Crystal & Space group & Case & Functional & Remark & Result \\
\hline
PdPt$_{3}$ & I4/mmm, No. 139 & -1.5% biaxial strain in the (001) plane & rMS-RPBEl & - & atomic volume 15 A^3/atom \\
CGe$_{8}$Si$_{3}$ & P3m1, No. 156 & - & GFN1-xTB (tight binding) & - & lowest zone-centre optic mode frequency (negative when imaginary) -133.3 cm^-1 \\
Mn$_{2}$O$_{6}$Zr & P$\bar{3}$1m, No. 162 & at 5 GPa & MACE-MPA-0 (machine-learned potential) & not the ground state & atomic volume 11 A^3/atom \\
L12 Fe$_{3}$Pt & - & - & MEAM (force field) & without LO-TO splitting & highest optical phonon frequency at Γ 230 cm^-1 \\
AlSr & Pm$\bar{3}$m, No. 221 & - & LDA & doubtful & DOS near E$_{F}$ (about ±0.2 eV) 0.630 states/eV per atom; average v$_{F}$ 6.166 10⁵ m/s \\
Mg$_{4}$O$_{6}$SnZn & C2/m, No. 12 & - & r2SCAN & - & enthalpy of formation -2.2 eV atom⁻¹ \\
AsBaIrO$_{6}$ & P312, No. 149 & - & LDA & - & enthalpy of formation -1.9 eV atom⁻¹ \\
Ta$_{2}$Zr & Fd$\bar{3}$m, No. 227 & - & r2SCAN & - & enthalpy of formation 0.1 eV atom⁻¹ \\